Calculated properties

Calculations on the (001) surface of ZrSnO4 [C2/c] (7.6 Å film) with TASK yield a theoretical band gap of 3.92 eV. Calculations on the Sc3Se2S2(110) surface [C2/m, monoclinic] (3.5 Å thick film) with DFT (PBEsol) yield a surface energy of 0.88 J/m². Calculations on Mg5InGa2 [C222, orthorhombic] with r2SCAN+D3(BJ) (remark: doubtful: it includes the strain energy of another functional's geometry) yield an energy of mixing from In3Ga and Mg3Ga in the I4/mmm structure of -30.49 meV/atom. Calculations on the Ta5Ga3(101) surface [I4/mcm, tetragonal] (11.3 Å thick film) with rev-vdW-DF2 (remark: doubtful: it includes the strain energy of another functional's geometry) yield a surface energy of 2.48 J/m². Calculations on NiAu2 [I4/mmm, tetragonal] with r2SCAN meta-GGA (remark: doubtful: it includes the strain energy of another functional's geometry) yield an energy of formation of 0.08 eV per atom. Calculations on a (101) film of Hf5AlPb2 (about 7 Å thick, with Sn for the outermost Pb) with DFT (PBEsol) yield a work function of 3.76 eV. With rev-vdW-DF2, we obtain for the Mg2Hf2Pt3(10-11) surface [R-3m, rhombohedral] (11.7 Å thick film) a density of states within about 0.2 eV of the Fermi level of 0.441 states/eV per atom. Calculations on the RhPt2Sn4(10-11) surface [R-3m, rhombohedral] (7.2 Å thick film) with r2SCAN+SOC (remark: doubtful: it includes the strain energy of another functional's geometry) yield a surface energy of 0.88 J/m². Calculations on the CrMoCN(11-20) surface [P-3m1, trigonal] (4.1 Å thick film) with DFT-LDA yield a work function of 4.64 eV. Calculations on the (110) surface of La3AuS6 [P-1] (14.2 Å film) with HSE06 hybrid DFT yield a mean distance to the nearest neighbour of 2.582 Å, a distance between the film's outermost nuclei of 13.32 Å and a shortest distance between two atoms of 2.349 Å. With EAM (force field), we obtain for Fe2Pt2PdNi [Cm, monoclinic] a shear modulus (Hill average) of 53.39 GPa, a Young's modulus (Hill average) of 147.2 GPa, a Poisson's ratio (Hill average) of 0.378, a longitudinal speed of sound in a polycrystal of 4.357 km/s, a transverse speed of sound in a polycrystal of 1.927 km/s and an elastic Debye temperature of 276.6 K. With r2SCAN meta-GGA, we obtain for a (001)-oriented film of ZrIr4Sn6 (about 10 Å thick, orientation given in the ordered crystal's axes, with germanium in place of the outermost tin) a theoretical band gap of 0.00 eV. Calculations on SiGe [P4122, tetragonal] with DSH yield a theoretical widest gap near the Fermi level of 0.944 eV and a theoretical gap between filled and empty levels of 0.944 eV. When Si0.5Ge0.5 (alloy, amorphous) is measured, the optical gap is 1.43 eV (film, hydrogenated a-Si,Ge:H, about 50 at.% Ge, magnetron sputtered, Tauc plot). Calculations on the MgAu2Ga(10-10) surface [P63/mmc, hexagonal] (7.6 Å thick film) with MGGAC yield a work function of 4.33 eV. With EV93, we obtain for the (101) surface of Sc5MnCu4 [P4/mmm] (12.5 Å film) a net moment of 0.21 μB per atom. Calculations on InAl2NP2 [Imm2] with DFT (PBEsol) (remark: without LO-TO splitting) yield a top optical phonon of 706 cm⁻¹. Calculations on a neutral iridium vacancy defect in LaIrCu [C2/m, monoclinic] (36-atom supercell, referenced to the pure elements) with r2SCAN+D3(BJ) yield a defect formation energy of 2.30 eV. With HSE06 hybrid DFT, we obtain for the LaBiO4(001) surface [C2/c, monoclinic] (10.3 Å thick film) an electron affinity of 4.40 eV. With r2SCAN meta-GGA, we obtain for the orthorhombic KCNS(010) surface (16.4 Å thick film) a mean distance to the nearest neighbour of 1.720 Å, a distance between the film's outermost nuclei of 15.43 Å and a shortest distance between two atoms of 1.180 Å. With DFT-LDA, we obtain for neutral selenium on the tellurium site (site 2 of 2) in Pt5S5Se3Te2 [P3m1, trigonal] (45-atom supercell, referenced to the pure elements) (remark: doubtful: it includes the strain energy of another functional's geometry) a defect formation energy of -0.16 eV. With PET-OMat-S+D3(BJ) (machine-learned potential), we obtain for Cs4Au2AsP [Amm2, orthorhombic] a volume of 35.1 Å³ per atom. With DFT (PBEsol), we obtain for the (001) surface of ZnVO3 [Pnma] (7.5 Å film) (remark: doubtful: so small a gap may close between the k-points) a theoretical band gap of 0.03 eV. Calculations on the HfZrNb2Si2(100) surface [I4mm, tetragonal] (7.6 Å thick film) with r2SCAN meta-GGA yield a work function of 3.95 eV. With AM05, we obtain for bismuth incorporated on the tellurium sublattice (site 7 of 8) in Hg10SSeTe8 [P1, triclinic] (1 in every 16 substituted) (remark: doubtful: it includes the strain energy of another functional's geometry) a substitution energy of 1.06 eV.